Calculated properties

LAK on r2SCAN geometries gives an O atom (bonded to 4 Ga at 1.87 to 2.23 Å) in amorphous Ga-Zn oxide (Ga:Zn = 5:1) (defect-free, quenched sample 8) (remark: such values missed their lab check; a learned potential made the glass) a ¹⁷O C_Q of 4.18 MHz.

LAK on r2SCAN geometries gives an O atom (bonded to 1 In, 2 Ga and 1 Zn; 2.98 Å from the defect) at interstitial H (charge +1; as a hydroxyl; nearest metals Ga at 2.4 Å, Ga at 2.5 Å, Zn at 2.9 Å, In at 3.1 Å and Ga at 3.2 Å) in amorphous In-Ga-Zn oxide (In:Ga:Zn = 1:2:1) (remark: such values missed their lab check; a learned potential made the glass; the sign means little, as η is near 1) a ¹⁷O C_Q of -1.22 MHz.

LAK on r2SCAN geometries predicts that an O atom (bonded to 2 In and 1 Zn at 1.93 to 2.07 Å) in amorphous multicomponent oxide with In, Ga and Zn cations in a mole ratio of 2:1:3 (defect-free, quenched sample 5) (remark: such values missed their lab check; a learned potential made the glass) has a ¹⁷O C_Q of 4.91 MHz.

LAK on r2SCAN geometries predicts that an O atom (bonded to 2 Ga and 1 Zn at 1.84 to 1.96 Å) in amorphous oxide of Ga and Zn in the atomic ratio 1:1 (defect-free, quenched sample 3) (remark: such values missed their lab check; a learned potential made the glass) has a ¹⁷O C_Q of 4.62 MHz.

r²SCAN predicts that an O atom (bonded to 2 In and 1 Ga; 3.08 Å from the defect) at an O vacancy holding one H (charge -1; as H on metal; the missing O was bonded to 1 In, 1 Ga and 2 Zn; nearest metals Zn at 1.5 Å, Ga at 1.7 Å, Zn at 2.0 Å, In at 2.6 Å and Ga at 3.5 Å) in amorphous In-Ga-Zn oxide (In:Ga:Zn = 1:3:6) (remark: such values missed their lab check; a learned potential made the glass; metals trap two of the electrons, and in HSE06 such forms are almost never as stable as charge +1) has a ¹⁷O C_Q of 2.10 MHz and an EFG tensor asymmetry of 0.89.

LAK on r2SCAN geometries predicts that an O atom (bonded to 3 Ga; 2.87 Å from the defect) at an O vacancy (charge 0; the missing O was bonded to 3 Ga; nearest metals Ga at 1.4 Å, Ga at 1.7 Å, Ga at 2.1 Å, Ga at 3.1 Å and Ga at 3.6 Å) in amorphous oxide of In and Ga in the atomic ratio 1:5 (remark: such values missed their lab check; a learned potential made the glass) has a ¹⁷O C_Q of 5.40 MHz.

LAK on r2SCAN geometries gives an O atom (bonded to 2 In and 2 Zn; 2.43 Å from the defect) at an O vacancy (charge +2; the missing O was bonded to 2 In and 2 Zn; nearest metals In at 2.1 Å, In at 2.2 Å, Zn at 2.4 Å, Zn at 2.7 Å and Zn at 3.3 Å) in amorphous oxide of In and Zn in the atomic ratio 1:1 (remark: such values missed their lab check; a learned potential made the glass) a ¹⁷O C_Q of 2.13 MHz.

r²SCAN predicts that an O atom (bonded to 2 In and 2 Zn; 3.39 Å from the defect) at an O vacancy (charge 0; the missing O was bonded to 2 In and 1 Zn; nearest metals In at 1.6 Å, Zn at 1.6 Å, In at 2.1 Å, Zn at 2.9 Å and Zn at 3.2 Å) in amorphous oxide of In and Zn in the atomic ratio 1:2 (remark: such values missed their lab check; a learned potential made the glass) has a ¹⁷O C_Q of 1.09 MHz and an EFG tensor asymmetry of 0.82.